[r2SCAN+rVV10] Sc5Ru4Ga [P4/mmm], (110) surface, 9.1 Å film: calculated VBM–CBM gap = 0.00 eV
[sX-LDA] CaBaAsF, film with its surfaces parallel to the (101) planes, ≈8-Å-thick layer with the outermost Ca substituted by Pb, indices in the ordered crystal's lattice basis: calculated VBM–CBM gap = 1.13 eV
[HISS] FeCoPtNi [I-4m2], (100) surface, 5.5 Å film: calculated VBM–CBM gap = 0.00 eV
[DFT-HSE06] MoTa₆, film with its surfaces parallel to the (10-11) planes, roughly 8 Å in thickness, a {653} face of the cubic parent, outermost tantalum substituted with vanadium: calculated VBM–CBM gap = 0.00 eV